diamond-cubic Ge in Fd-3m, Sb on Ge's site next to a vacancy of Ge, at the measured lattice, charge 0, spin 1/2, about Cs symmetry, nucleus: Ge with 4 Ge at 2.45 to 2.46 Å, 4.09 Å from the atom with the most spin, mean of 2 alike by HSE06 (remark: the isotropic part lacks core polarization) => isotropic ⁷³Ge hyperfine coupling a -14.9 MHz, axial ⁷³Ge hyperfine coupling b (A∥ = a + 2b) -2.08 MHz